Calculated properties

Cu2BeSnTe4 (I-4) | r2SCAN+rVV10 | BTE-calculated LTC along the a axis at room temperature using r2SCAN 9.79 W/m-K | r2SCAN lattice thermal conductivity κL in the b direction at room temperature from the phonon Boltzmann equation 9.79 W/m-K | r2SCAN BTE lattice thermal conductivity along c at room temperature 8.34 W/m-K | phonon mean free path at 50% cumulative lattice thermal conductivity at room temperature (BTE, r2SCAN) 130.7 nm | isotropic average of the lattice thermal conductivity tensor at room temperature without isotopic disorder (phonon Boltzmann equation, r2SCAN meta-GGA) 9.56 W/m-K | four-phonon scattering rate of heat-carrying phonons normalized to their total rate at room temperature (Boltzmann equation, r2SCAN functional) 14.0 %
Ce2CdN2Se2 (#137) | DFT-r2SCAN | BTE-calculated LTC along the a axis at room temperature using r2SCAN 7.10 W/m-K | r2SCAN lattice thermal conductivity κL in the b direction at room temperature from the phonon Boltzmann equation 7.10 W/m-K | r2SCAN BTE lattice thermal conductivity along c at room temperature 1.87 W/m-K | phonon mean free path at 50% cumulative lattice thermal conductivity at room temperature (BTE, r2SCAN) 12.9 nm | isotropic average of the lattice thermal conductivity tensor at room temperature without isotopic disorder (phonon Boltzmann equation, r2SCAN meta-GGA) 5.41 W/m-K | four-phonon scattering rate of heat-carrying phonons normalized to their total rate at room temperature (Boltzmann equation, r2SCAN functional) 8.0 %
LuHO (Pnma) | DFT-r2SCAN | BTE-calculated LTC along the a axis at room temperature using r2SCAN 13.57 W/m-K | r2SCAN lattice thermal conductivity κL in the b direction at room temperature from the phonon Boltzmann equation 12.87 W/m-K | r2SCAN BTE lattice thermal conductivity along c at room temperature 11.39 W/m-K | phonon mean free path at 50% cumulative lattice thermal conductivity at room temperature (BTE, r2SCAN) 59.0 nm | isotropic average of the lattice thermal conductivity tensor at room temperature without isotopic disorder (phonon Boltzmann equation, r2SCAN meta-GGA) 12.62 W/m-K | four-phonon scattering rate of heat-carrying phonons normalized to their total rate at room temperature (Boltzmann equation, r2SCAN functional) 6.0 %
LaMg2NbN4 (#31) | DFT-r2SCAN | BTE-calculated LTC along the a axis at room temperature using r2SCAN 11.91 W/m-K | r2SCAN lattice thermal conductivity κL in the b direction at room temperature from the phonon Boltzmann equation 5.58 W/m-K | r2SCAN BTE lattice thermal conductivity along c at room temperature 8.45 W/m-K | phonon mean free path at 50% cumulative lattice thermal conductivity at room temperature (BTE, r2SCAN) 114.9 nm | isotropic average of the lattice thermal conductivity tensor at room temperature without isotopic disorder (phonon Boltzmann equation, r2SCAN meta-GGA) 8.74 W/m-K | four-phonon scattering rate of heat-carrying phonons normalized to their total rate at room temperature (Boltzmann equation, r2SCAN functional) 3.6 %
SnTe (R3m) | DFT-r2SCAN | BTE-calculated LTC along the a axis at room temperature using r2SCAN 1.94 W/m-K | r2SCAN lattice thermal conductivity κL in the b direction at room temperature from the phonon Boltzmann equation 1.94 W/m-K | r2SCAN BTE lattice thermal conductivity along c at room temperature 1.61 W/m-K | phonon mean free path at 50% cumulative lattice thermal conductivity at room temperature (BTE, r2SCAN) 5.5 nm | isotropic average of the lattice thermal conductivity tensor at room temperature without isotopic disorder (phonon Boltzmann equation, r2SCAN meta-GGA) 1.85 W/m-K | four-phonon scattering rate of heat-carrying phonons normalized to their total rate at room temperature (Boltzmann equation, r2SCAN functional) 24.2 % [expt.: SnTe (Fm-3m): thermal conductivity 9.1 W/(m K) (300 K)]
Li2TaNbO6 (#146) | DFT-r2SCAN | BTE-calculated LTC along the a axis at room temperature using r2SCAN 4.42 W/m-K | r2SCAN lattice thermal conductivity κL in the b direction at room temperature from the phonon Boltzmann equation 4.42 W/m-K | r2SCAN BTE lattice thermal conductivity along c at room temperature 5.87 W/m-K | phonon mean free path at 50% cumulative lattice thermal conductivity at room temperature (BTE, r2SCAN) 20.5 nm | isotropic average of the lattice thermal conductivity tensor at room temperature without isotopic disorder (phonon Boltzmann equation, r2SCAN meta-GGA) 4.92 W/m-K | four-phonon scattering rate of heat-carrying phonons normalized to their total rate at room temperature (Boltzmann equation, r2SCAN functional) 7.0 %
ScInO3 (#148) | DFT-r2SCAN | BTE-calculated LTC along the a axis at room temperature using r2SCAN 11.56 W/m-K | r2SCAN lattice thermal conductivity κL in the b direction at room temperature from the phonon Boltzmann equation 11.56 W/m-K | r2SCAN BTE lattice thermal conductivity along c at room temperature 11.16 W/m-K | phonon mean free path at 50% cumulative lattice thermal conductivity at room temperature (BTE, r2SCAN) 94.3 nm | isotropic average of the lattice thermal conductivity tensor at room temperature without isotopic disorder (phonon Boltzmann equation, r2SCAN meta-GGA) 11.44 W/m-K | four-phonon scattering rate of heat-carrying phonons normalized to their total rate at room temperature (Boltzmann equation, r2SCAN functional) 3.3 %
Ca2GeO4 (Pnma) | DFT-r2SCAN | BTE-calculated LTC along the a axis at room temperature using r2SCAN 5.13 W/m-K | r2SCAN lattice thermal conductivity κL in the b direction at room temperature from the phonon Boltzmann equation 7.95 W/m-K | r2SCAN BTE lattice thermal conductivity along c at room temperature 8.07 W/m-K | phonon mean free path at 50% cumulative lattice thermal conductivity at room temperature (BTE, r2SCAN) 48.3 nm | isotropic average of the lattice thermal conductivity tensor at room temperature without isotopic disorder (phonon Boltzmann equation, r2SCAN meta-GGA) 7.18 W/m-K | four-phonon scattering rate of heat-carrying phonons normalized to their total rate at room temperature (Boltzmann equation, r2SCAN functional) 3.2 % [expt.: Ca2GeO4 (cunyite, Pnma): thermal conductivity 0.03 W/(cm K) (298 K, Cr4+-doped laser crystal)]
Sn2TeSe (R3m) | r2SCAN+rVV10 | BTE-calculated LTC along the a axis at room temperature using r2SCAN 1.34 W/m-K | r2SCAN lattice thermal conductivity κL in the b direction at room temperature from the phonon Boltzmann equation 1.34 W/m-K | r2SCAN BTE lattice thermal conductivity along c at room temperature 1.19 W/m-K | phonon mean free path at 50% cumulative lattice thermal conductivity at room temperature (BTE, r2SCAN) 3.4 nm | isotropic average of the lattice thermal conductivity tensor at room temperature without isotopic disorder (phonon Boltzmann equation, r2SCAN meta-GGA) 1.29 W/m-K | four-phonon scattering rate of heat-carrying phonons normalized to their total rate at room temperature (Boltzmann equation, r2SCAN functional) 21.7 %
Ge | DFT-r2SCAN | BTE-calculated LTC along the a axis at room temperature using r2SCAN 62.39 W/m-K | r2SCAN lattice thermal conductivity κL in the b direction at room temperature from the phonon Boltzmann equation 62.39 W/m-K | r2SCAN BTE lattice thermal conductivity along c at room temperature 62.39 W/m-K | phonon mean free path at 50% cumulative lattice thermal conductivity at room temperature (BTE, r2SCAN) 355.3 nm | isotropic average of the lattice thermal conductivity tensor at room temperature without isotopic disorder (phonon Boltzmann equation, r2SCAN meta-GGA) 70.80 W/m-K | four-phonon scattering rate of heat-carrying phonons normalized to their total rate at room temperature (Boltzmann equation, r2SCAN functional) 8.2 % [expt.: thermal conductivity 0.59 W/(cm K) (cubic), thermal conductivity 58.6 W/(m K) (diamond cubic, 298 K)]
InAlO3 (#33) | DFT-r2SCAN | BTE-calculated LTC along the a axis at room temperature using r2SCAN 3.48 W/m-K | r2SCAN lattice thermal conductivity κL in the b direction at room temperature from the phonon Boltzmann equation 2.50 W/m-K | r2SCAN BTE lattice thermal conductivity along c at room temperature 2.68 W/m-K | phonon mean free path at 50% cumulative lattice thermal conductivity at room temperature (BTE, r2SCAN) 27.1 nm | isotropic average of the lattice thermal conductivity tensor at room temperature without isotopic disorder (phonon Boltzmann equation, r2SCAN meta-GGA) 2.90 W/m-K | four-phonon scattering rate of heat-carrying phonons normalized to their total rate at room temperature (Boltzmann equation, r2SCAN functional) 9.9 %
Mg2CdZn2S5 (#119) | DFT-r2SCAN | BTE-calculated LTC along the a axis at room temperature using r2SCAN 10.74 W/m-K | r2SCAN lattice thermal conductivity κL in the b direction at room temperature from the phonon Boltzmann equation 10.74 W/m-K | r2SCAN BTE lattice thermal conductivity along c at room temperature 6.42 W/m-K | phonon mean free path at 50% cumulative lattice thermal conductivity at room temperature (BTE, r2SCAN) 92.2 nm | isotropic average of the lattice thermal conductivity tensor at room temperature without isotopic disorder (phonon Boltzmann equation, r2SCAN meta-GGA) 9.61 W/m-K | four-phonon scattering rate of heat-carrying phonons normalized to their total rate at room temperature (Boltzmann equation, r2SCAN functional) 12.6 %
CsBaP (#60) | r2SCAN+rVV10 | BTE-calculated LTC along the a axis at room temperature using r2SCAN 0.58 W/m-K | r2SCAN lattice thermal conductivity κL in the b direction at room temperature from the phonon Boltzmann equation 0.69 W/m-K | r2SCAN BTE lattice thermal conductivity along c at room temperature 0.71 W/m-K | phonon mean free path at 50% cumulative lattice thermal conductivity at room temperature (BTE, r2SCAN) 31.3 nm | isotropic average of the lattice thermal conductivity tensor at room temperature without isotopic disorder (phonon Boltzmann equation, r2SCAN meta-GGA) 0.66 W/m-K | four-phonon scattering rate of heat-carrying phonons normalized to their total rate at room temperature (Boltzmann equation, r2SCAN functional) 14.1 %
MgAl2SiAs4 (#26) | DFT-r2SCAN | BTE-calculated LTC along the a axis at room temperature using r2SCAN 24.57 W/m-K | r2SCAN lattice thermal conductivity κL in the b direction at room temperature from the phonon Boltzmann equation 24.15 W/m-K | r2SCAN BTE lattice thermal conductivity along c at room temperature 23.78 W/m-K | phonon mean free path at 50% cumulative lattice thermal conductivity at room temperature (BTE, r2SCAN) 383.0 nm | isotropic average of the lattice thermal conductivity tensor at room temperature without isotopic disorder (phonon Boltzmann equation, r2SCAN meta-GGA) 24.39 W/m-K | four-phonon scattering rate of heat-carrying phonons normalized to their total rate at room temperature (Boltzmann equation, r2SCAN functional) 9.7 %
gamma-In2Se3 | r2SCAN+rVV10 | BTE-calculated LTC along the a axis at room temperature using r2SCAN 1.28 W/m-K | r2SCAN lattice thermal conductivity κL in the b direction at room temperature from the phonon Boltzmann equation 1.28 W/m-K | r2SCAN BTE lattice thermal conductivity along c at room temperature 1.24 W/m-K | phonon mean free path at 50% cumulative lattice thermal conductivity at room temperature (BTE, r2SCAN) 67.0 nm | isotropic average of the lattice thermal conductivity tensor at room temperature without isotopic disorder (phonon Boltzmann equation, r2SCAN meta-GGA) 1.28 W/m-K | four-phonon scattering rate of heat-carrying phonons normalized to their total rate at room temperature (Boltzmann equation, r2SCAN functional) 9.1 % [expt.: In2Se3 (α1, hexagonal): thermal conductivity 1.05 W/(m K) (300 K, lattice part); In2Se3 (β, R-3m): thermal conductivity 4 W/(m K) (in the basal plane, 5 nm thick layer, micro-Raman with FEA)]
La3Al5O12 garnet | DFT-r2SCAN | BTE-calculated LTC along the a axis at room temperature using r2SCAN 7.77 W/m-K | r2SCAN lattice thermal conductivity κL in the b direction at room temperature from the phonon Boltzmann equation 7.77 W/m-K | r2SCAN BTE lattice thermal conductivity along c at room temperature 7.77 W/m-K | phonon mean free path at 50% cumulative lattice thermal conductivity at room temperature (BTE, r2SCAN) 183.0 nm | isotropic average of the lattice thermal conductivity tensor at room temperature without isotopic disorder (phonon Boltzmann equation, r2SCAN meta-GGA) 8.05 W/m-K | four-phonon scattering rate of heat-carrying phonons normalized to their total rate at room temperature (Boltzmann equation, r2SCAN functional) 2.5 %